Computed values

crystal, symmetry, case, theory, remark, result
hexagonal vanadium disilicide, No. 180, "antisite mixing between the sublattices, long-range order parameter 0.76, where 1 is ordered and 0 random, begun with parallel moments, atoms at rest, averaged over directions, two spin channels in parallel", PBEsol + Kubo-Greenwood, "not checked against measurements; spin mixing could raise it; the host has few or slow carriers, so it may be off severalfold", ρ0 205 μΩ·cm
clean RuO2(110), -, "ordered monolayer of the alcohol C8H18O (R-OH → RO* + H*, R = octyl, H* on a surface anion), 2.55 molecules per nm², 1 per cell", rev-vdW-DF2, "not checked against measurements; r2SCAN+rVV10's magnetism here may be an artefact; without spin, though the layer may be magnetic", "average reaction energy per adsorbate (uncoated surface and gas as reference, negative = favourable) -2.44 eV; grafting energy per unit area from the vapour onto the ungrafted surface (negative = favourable) -6.2 eV/nm²"
clean GaN(10-10) slab, -, "band of the antisymmetric Ga-N stretch of N bonded to three Ga and Mo (mixed with the Ga-N stretch of N bonded to three Ga and Mo; the 2nd highest in wavenumber of 3 such; one mode per cell) at the reacting site after the step MoO2Cl2 → MoO2Cl* + Cl*, 1.0 nm² cell", rev-vdW-DF2, not checked against measurements; the product may have lower forms, infrared band strength per cell for out-of-plane polarisation 17 km/mol
"freestanding ZrO2 membrane with (101) faces and 5 cation layers, derived from the polar oIII polymorph (Pca2_1)", -, "polar axis c, bare", r2SCAN+rVV10, not checked against measurements; it may have no barrier to the lower form; only metastable, ⟨d_bond⟩ in cation layer 1 from the P+ face 2.040 Å; ⟨d_bond⟩ in cation layer 2 from the P+ face 2.160 Å; ⟨d_bond⟩ in cation layer 3 from the P+ face 2.139 Å; ⟨d_bond⟩ in cation layer 4 from the P+ face 2.143 Å; ⟨d_bond⟩ in cation layer 5 from the P+ face 2.071 Å
fifth transition state in the aqueous cleavage of the Si-O bond of Si(NH2)(OH)2-OSiH3 (a cluster model of silicon oxynitride) by H3PO4 with H3O⁺, -, "3 further explicit waters, etchant at 1 mol/L, its parts already together, associative path; at this point: H transfer", ωB97M-V/SMD//B3LYP-D4, -, Wiberg bond index of the Si–O bond to the leaving group 0.46; IAO partial charge of the central Si 1.87 e; q_IAO(leaving O) -0.88 e
tetragonal ditungsten nitride, No. 141, "freestanding [100]-oriented nanowire, 0.46 nm in diameter,, 6 atoms per repeat, as W4N2", PBEsol on rescaled r2SCAN geometries, "this method missed its lab check on elements' work functions; run without spin, though it may be magnetic", Φ 3.64 eV
α-cristobalite SiO2(101) slab bearing 4.9 single silanols (≡Si-OH) per square nanometer of surface, -, "band of the wag of CH2 bonded to C and Ru (mixed with the bend of OH bonded to Si; the lower in wavenumber of 2 such; one mode per cell) at the reacting site after the step O-H* + Ru(EtCp)(dmpd) → O-Ru(dmpd)* + EtCpH (dmpd = 2,4-dimethylpentadienyl), 1.6 nm² cell", rev-vdW-DF2, such values missed their lab check in r2SCAN+rVV10; the product may have lower forms, wave number (harmonic) 983 cm⁻¹
m-hafnium dioxide, -, "(Ti_Hf–S_O) defect complex, charge -1, spin 1/2, on the O site with 3 Hf at a mean 2.08 Å, about C1 symmetry, nucleus: O with 1 Ti at 2.02 Å and 3 Hf at 2.10 to 2.20 Å, 2.02 Å from the atom with the most spin", r2SCAN on HSE06 geometries, "the sign means little, as η is near 1", ¹⁷O quadrupole coupling constant 0.69 MHz
Ge, Fd-3m, "S on Ge's site at the 90° Shockley partial, Burgers vector 1/6⟨112⟩, line along ⟨110⟩, glide plane (111), core structure: glide set, with the double-period reconstruction, one defect per 16.1 Å of line", dielectric-dependent r2SCAN hybrid on r2SCAN geometries, the same calculation in r2SCAN missed its lab check in Si; an electronic state is unsure, "dislocation binding energy with the Fermi level at the middle of the band gap, positive if attractive, defect charge +1 in the bulk and 0 at the dislocation core 1.45 eV"
[VOF2(H2O)3](aq) + e⁻ ⇌ [VF2(OH)2(H2O)2]⁻(aq), -, -, r2SCAN-D4/SMD//B3LYP-D4 with 12 explicit outer waters, the method's mean absolute error on like measurements is 0.30 V, standard-state reduction potential referenced to SHE -0.27 V
β-trisilicon tetranitride, -, "As_N, 6h N site, charge -2, As relaxed off the site, no free-carrier scattering, averaged over directions", r2SCAN + T-matrix and Boltzmann transport, this method missed its lab check on dopants that give free carriers; the defect's scattering is probably a little low; may not be converged in the phonon mesh; this method makes the pure crystal's conductivity far too high, "lattice contribution to the thermal conductivity at 300 K with 1 × 10¹⁷ defects per cm³ 204 W m⁻¹ K⁻¹; 300 K lattice thermal conductivity at a defect density of 1E18 cm-3 195 W m⁻¹ K⁻¹; lattice thermal conductivity κl (300 K, 1e19 defects/cm³) 145 W m⁻¹ K⁻¹; κL at 300 K with 1 × 10²⁰ defects/cm³ 62.5 W m⁻¹ K⁻¹"
a-InGaZnO4 with 6.9 surface OH sites per nm², -, "band of the bend of OH bonded to Ga and In (the lower in wavenumber of 2 such; one mode per cell) at the reacting site before the step O-GaMe2* + H2O → O-GaMe(OH)* + CH4 (earlier: GaMe3 binds at O-H and loses Me as CH4), 1.2 nm² cell", rev-vdW-DF2, "such values missed their lab check in r2SCAN+rVV10; one small patch, and a learned potential made the glass", wave number (harmonic) 774 cm⁻¹
amorphous Ga-Zn oxide (Ga:Zn = 1:1), -, "O atom (bonded to 1 Ga and 3 Zn at 1.84 to 2.11 Å) (the higher in coupling of 2 such), defect-free, quenched sample 7", DFT (r2SCAN), such values missed their lab check; a learned potential made the glass, C_Q (e²qQ/h) of ¹⁷O 2.64 MHz; electric field gradient asymmetry parameter 0.65
the aqueous cleavage of the Si-Si bond of SiF3-SiH2BH3⁻ (a cluster model of boron-doped silicon) by HF2⁻, -, "3 further explicit waters, etchant at 1 mol/L", PBE0-D3(BJ)/SMD//B3LYP-D4, this method missed its lab check; continuum solvation is poor at so high a charge, "reactant-complex free energy at 25 °C, referenced to the free reactants 33.0 kJ/mol; Gibbs free energy of the product complex relative to the separated reactants at 25 °C -102.0 kJ/mol"
"O-covered Ir(111) (0.25 ML, fcc sites, 2×2)", -, "reacted GaCl3 (split into Cl2Ga (on Ir) and Cl (on Ir)), coverage 0.98 per nm²", r2SCAN on r2SCAN+rVV10 geometries, other products may be lower, WF after adsorption 6.18 eV
bare (111)-oriented Rh, -, "band of the symmetric C-H stretch of CH3 bonded to Al and Rh (one mode per cell) at the reacting site before the step Cl* + AlMe2* → AlMe2Cl (earlier: AlMe2Cl monomer dissociates at its bond to Cl), 1.0 nm² cell", r2SCAN+rVV10, -, avg. bond length (stretching bonds) 1.098 Å; Cartesian force constant of the bonded pair projected onto the bond axis 28.9 eV/Å²
a-InGaO (In:Ga = 3:1), -, "In atom (bonded to 6 O; 3.93 Å from the defect) at interstitial H (charge -1; as H on metal; nearest metals Ga at 1.6 Å, In at 2.3 Å, In at 3.0 Å, Ga at 3.4 Å and In at 3.5 Å)", DFT (r2SCAN), "such values missed their lab check, which had only other elements; a learned potential made the glass; usually not the lowest form at this charge; includes a lasting rearrangement of the glass", quadrupole coupling constant C_Q of ¹¹⁵In 203 MHz; electric field gradient asymmetry parameter 0.74
"amorphous multicomponent oxide with In, Ga and Zn cations in a mole ratio of 1:3:2", -, "Zn atom (with a share of the trapped electrons; neighbours O at 1.94 and 1.98 Å; nearest metal Zn at 2.43 Å; 3.74 Å from the defect) at an O vacancy holding one H (charge -1; as H on metal; the missing O was bonded to 2 Ga and 2 Zn; nearest metals Ga at 1.8 Å, Zn at 2.2 Å, Ga at 2.4 Å, Zn at 3.3 Å and Ga at 3.6 Å)", LAK ΔSCF on r2SCAN geometries, "not checked against measurements; a learned potential made the glass; metals trap two of the electrons, and in HSE06 such forms are almost never as stable as charge +1; without the cell's charged background, about 0.2 eV higher per unit of positive charge", "Zn 2p chemical shift in binding energy, referenced to the average of all Zn sites in the defect-free film 0.38 eV"
"CoCl/CoSi2(111) (Si termination, N(CH3)2 precoverage 3.6 nm⁻²)", -, 1.12 nm² cell, optB88-vdW//rev-vdW-DF2, the same calculation in rev-vdW-DF2 missed its lab check on clean surfaces, "energy of formation from Co(s), HCl(g) and H2(g) -1.58 eV; change in adsorption energy relative to the clean surface (positive = weaker binding) -0.40 eV"
amorphous SrTiO3, -, "reaction Ti-O + H2 → Ti-H + H-O of one molecule with one Ti-O bond, mean over 3 typical bonds", PBE0-D3(BJ) on r2SCAN+rVV10 geometries, "barely checked against measurements; a learned potential made the glass; probably about 0.2 eV too low, to judge by coupled cluster on molecules; the search is unsure in glasses with a metal; reducing the cations instead may be far more favourable; at some sites the attacked bond doesn't fully break", reaction barrier measured from the free molecule and the empty glass 1.66 eV
"amorphous multicomponent oxide with In, Ga and Zn cations in a mole ratio of 2:1:1", -, "O atom (bonded to 2 In and 1 Ga; to 3 In and 1 Ga without the defect; 2.50 Å from the defect) at an O vacancy holding one H (charge -1; as H on metal; the missing O was bonded to 3 In and 1 Zn; nearest metals Zn at 1.7 Å, In at 1.9 Å, In at 2.0 Å, In at 2.4 Å and Ga at 3.7 Å)", HSE06 on r2SCAN geometries, "such values missed their lab check; a learned potential made the glass; it may ionize in a larger cell; metals trap two of the electrons, and in HSE06 such forms are almost never as stable as charge +1", C_Q (e²qQ/h) of ¹⁷O 5.01 MHz
ScAl7N8, Cm, "Gd on Sc's site, an ordered alloy", r2SCAN with HSE06 band edges + a polaron self-interaction correction, such peaks were too low in GaN, PL peak position for radiative electron capture by the +1 charge state 3.75 eV
elemental silicon, -, "(Li_i–Zn_Si) defect complex, charge 0, spin 1/2, about C1 symmetry, nucleus: Si with 4 Si at 2.35 to 2.36 Å, 3.81 Å from the atom with the most spin", hybrid DFT (HSE06), probably depends on the cell's size, integrated spin magnetization in the atom's Voronoi volume 0.022 electrons; atomic s spin population ρs (PAW sphere) 0.001 electrons; site-projected net spin of p character (PAW sphere) 0.010 electrons; atomic d spin population ρd (PAW sphere) 0.001 electrons
initially clean GaAs(110) after adsorption of 5.9 H atoms per nm², -, 1.35 nm² cell, r2SCAN+rVV10, -, "mean Bader charge before modification of surface Ga bonded to 1 H of the added atoms 0.68 e; mean net atomic charge (Bader) after modification, surface Ga with 1 added H neighbours 0.88 e; mean d(Ga–As) of intact back bonds, pre-modification, surface Ga receiving 1 added H 2.416 Å; mean d(Ga–As) of intact back bonds, post-modification, surface Ga with 1 added H 2.459 Å"
zinc blende boron nitride, -, "Gd_B, in the growth that favours it most, with chemical potentials relative to the elements of -2.75 eV for Gd and -1.6 eV for B", r2SCAN with HSE06 band edges, not converged with the cell's size; the guest's 4f shell is frozen; not checked against measurements, ΔEf(q = +2) with the Fermi energy at the VBM 11.26 eV; ΔEf(q = 0) with the Fermi energy at the VBM 12.01 eV; formation energy ΔEf with the Fermi level at the center of the bandgap 12.01 eV
"fluorinated bixbyite Y2O3(111), with 3.1 bridging F per nm²", -, "C atom (in C5HF6O2; bonded to 3 F and C; C-F 1.33 to 1.35 Å, C-C 1.54 Å) of reacted hexafluoroacetylacetone (enol) (split into C5HF6O2 (on Y) and H (on O)), coverage 0.52 per nm²", r2SCAN on r2SCAN+rVV10 geometries, "other products may be lower; less sure, as electrons probably drifted into a level that the hole pulls down", Bader charge of C with the core hole (hole charge included) 0.91 e; increase in the adsorbate's Bader electron population with the core hole (an overestimate of the charge transfer) 0.13
heavily doped CdTe (F-43m) with 6.25% substitution of Te by N ([N] = 9.0×10²⁰ cm⁻³), -, "periodic array of neutral dopants, at the undoped r2SCAN+rVV10 lattice, no spin-orbit coupling", DFT (r2SCAN), not checked against measurements, ratio of free-hole concentration to dopant concentration 1
aluminium nitride, -, "As_Al, net spin 0 μB at charge 0 and 1 μB at charge -1", DFT (r2SCAN), one charge is never the lowest (negative U), "generalized coordinate change ΔQ, charge states 0/-1 3.46 amu^½ Å; largest atomic displacement between the 0 and -1 charge states 0.37 Å"
pre-reactive complex for the protonolysis reaction Zr(NH2)3Cl + NH3 → Zr(NH2)4 + HCl in the gas phase, -, singlet, PBE0-D3(BJ)//ωB97X-D3(BJ), not checked against measurements, "H(298 K) − ΣH(free reactants, 298 K) -56.2 kJ/mol"
"cleavage of Si-C in Si(OH)2F-CH2SiH3 by 2 HF (aq), cluster model of SiC or SiCO", -, "3 further explicit waters, etchant at 1 mol/L, its parts already together, associative path", ωB97M-V/SMD//B3LYP-D4, "this method missed its lab check; the change with temperature is unreliable; B3LYP-D4 and ωB97M-V disagree, so the saddle may be misplaced", largest free energy barrier at 80 °C measured from the reactants or any preceding minimum 148.7 kJ/mol; log10 of the reaction rate per bond in 1/s from the Eyring equation at 80 °C with the preassociated etchant complex at 1 M -9.1
IrF6 adsorbed on Si-terminated IrSi(011) (axes b < a < c) precovered with 3.8 N(CH3)2 per nm², -, 1.57 nm² cell, rev-vdW-DF2, "the layer rearranges into a higher form than its reference, and a lower one may exist", net Bader charge of the adsorbate -2.13 e; adsorption-induced work function shift Δφ 1.20 eV; maximum harmonic vibrational wavenumber of the adsorbate 594 cm⁻¹
InGaZnO4 (R3m) with W on 4% of the In sites (4.9×10²⁰ cm⁻³), -, "crystal with Ga and Zn in separate layers, periodic array of neutral dopants, at the undoped r2SCAN lattice, site symmetry 3m, no spin-orbit coupling", DFT (r2SCAN), "not checked against measurements; dopant states pin the Fermi level, so the carrier count is an estimate", band centre of the minority-spin W d states in the conduction band above the VBM 4.28 eV; lower edge of the minority-spin W d resonance in the conduction band relative to the valence band maximum 4.02 eV; upper edge of the minority-spin tungsten d level in the conduction band above the valence-band maximum 4.68 eV; occupation of the minority-spin W d state in the CB 0.0 %; W site projection of the spin-minority W d-derived conduction-band state 51 %